Computed values

compound  space group  case  method  remark  result
Mg5CdLa8Ge2  I4/mmm  -  r2SCAN  -  V/N 29.9 Å^3/atom
W3Au  Pm-3n  -  r2SCAN  -  near-Fermi-level density of states (DOS, window half-width ≈ 0.4 eV) 0.662 states/eV per atom
C40 CrSi2  P6222  Y replacing Cr, substituted fraction x = 1/9  PBEsol  -  substitution energy 3.25 eV
Na2Pb2S3  C2/m  -  LDA  -  conduction-band effective mass 0.46 m_0
Sr2PtZn3Ga4  P-4m2  neutral Sr vacancy, 30-atom cell  r2SCAN+SOC  -  near-Fermi-level density of states (DOS, window half-width ≈ 0.4 eV) 0.406 states/eV per atom
HfMoAs  P31m  Sn substituting for As (9-fold site), 1 in 9  r2SCAN  -  substitution energy 1.99 eV
Li6Ce2BiAs3  Cm  -  PBEsol  -  maximum local spin moment 0.864 μB; formation energy referenced to the P-3m1 phases of Li3CeAs2 and Li3CeBi2 21.56 meV/atom; near-Fermi-level density of states (DOS, window half-width ≈ 0.4 eV) 1.620 states/eV per atom; spin polarisation near the Fermi level 71.21 %
NaBeP (11-20)  P63/mmc  9.2-Å-thick slab  SOGGA  -  surface energy γ 1.10 J/m^2
BaMgLaBiO5  Imm2  -  r2SCAN  -  conduction-band effective mass 1.12 m_0
MgIr2Sn2  Pmmn  -  r2SCAN  -  lattice parameter along the a axis 4.320 Å; cell length b 4.452 Å; unit-cell parameter c 9.773 Å
Mg3Y3PdGa2  P31m  neutral Y vacancy defect, relative to the pure elements, supercell of 27 atoms  SevenNet-l3i5 (machine-learned potential)  -  formation energy E_f 2.48 eV
Ba2LaRuO6  R-3  N substituting for O, 1 in 18  r2SCAN+D3(BJ)  not the ground state; doubtful: it includes the strain energy of another functional's geometry  substitution energy 4.20 eV
Ti4MoAl3  Cm  neutral Ti-on-Al antisite (next to 3 Al, 2 Mo and 7 Ti), 32-atom cell, from the pure elements  HSE06  doubtful: it includes the strain energy of another functional's geometry  formation energy E_f 0.74 eV
Sc3AsTe  P21/m  In substituting for Sc (12-fold site), 1 in 18  r2SCAN  -  near-Fermi-level density of states (DOS, window half-width ≈ 0.4 eV) 0.696 states/eV per atom
τ-MnAl  P4/mmm  Ag substituting for Mn, 1 in 16  r2SCAN  doubtful  M_tot per cell 40.78 μB
Sn2BiSbSe5 (010)  Cm  5.8-Å-thick slab  r2SCAN  -  electron affinity χ 3.47 eV
Ba3LaAu4  P4/mmm  -  r2SCAN+SOC  -  near-Fermi-level density of states (DOS, window half-width ≈ 0.4 eV) 0.714 states/eV per atom
U2Rh2In  P4/mbm  (100) surface, 3.8 Å film  BEEF-vdW  doubtful: it includes the strain energy of another functional's geometry  surface energy γ 1.49 J/m^2
CdZn2Te3  P3m1  Br replacing Te (site 1 of 6), substituted fraction x = 1/18  HSE06  -  theoretical largest Eg near the Fermi energy 1.324 eV; theoretical E_gap (HOMO-LUMO) 0.000 eV
HfRh4Zn2Ga  P4/mmm  -  r2SCAN+SOC  -  near-Fermi-level density of states (DOS, window half-width ≈ 0.4 eV) 0.229 states/eV per atom
In3Ga2Al2Sb7  Cm  neutral Sb vacancy (site 5 of 7), 42-atom cell, from the pure elements  PET-OMat-S (machine-learned potential)  -  formation energy E_f 2.01 eV
TaNO  C2/m  Ir substituting for Ta (next to 3 N and 3 O), 1 in 12  SevenNet-l3i5 (machine-learned potential)  -  substitution energy 6.76 eV
SnTe5 (100)  P2/m  16.4-Å-thick slab  optB86b-vdW  -  near-Fermi-level density of states (DOS, window half-width ≈ 0.2 eV) 0.748 states/eV per atom
ZrPdSi  Pnma  neutral Pd antisite on the Zr site, 24-atom supercell  PBEsol  -  theoretical E_gap (HOMO-LUMO) 0.000 eV
Sc2BiTe (11-20)  R-3m  6.2-Å-thick slab  PET-MAD-S 1.6 (machine-learned potential)  -  surface energy γ 0.92 J/m^2
HfTi3Al2C2  P3m1  Nb substituting for Ti (site 3 of 3), 1 in 12  rev-vdW-DF2  doubtful: it includes the strain energy of another functional's geometry  substitution energy 0.22 eV
NbMoO4  I-4m2  (100) surface, 7.9 Å film  rMS-RPBEl  -  vacuum work function 3.53 eV
K2AuSb  Cmcm  neutral Au antisite on the K site, 32-atom supercell  HSE06  -  theoretical largest Eg near the Fermi energy 1.490 eV; theoretical E_gap (HOMO-LUMO) 1.490 eV
NaZn2InS4  Cm  -  r2SCAN  -  Voigt–Reuss–Hill shear modulus 13.23 GPa; Young's modulus (Voigt–Reuss–Hill average) 36.52 GPa; highest Gamma-point phonon wavenumber of the calculated cell 346.5 1/cm; polycrystalline Poisson's ratio ν (Hill average) 0.380; vL (polycrystal) 4.325 km s⁻¹; aggregate shear-wave velocity VS 1.903 km s⁻¹
In2AlP3  Cmc21  (110) surface, 11.9 Å film  r2SCAN  -  IP 5.64 eV
pyrite-type GeN2 (001)  Pa-3  7.0-Å-thick slab  HSE06  -  theoretical Eg 2.18 eV
V4InC2As  P-6m2  -  PET-OMat-S (machine-learned potential)  -  stiffness matrix element C44 123.5 GPa; polycrystalline Poisson's ratio ν (Hill average) 0.229; vL (polycrystal) 6.669 km s⁻¹; aggregate shear-wave velocity VS 3.954 km s⁻¹; Debye temperature from elastic wave velocities 558.1 K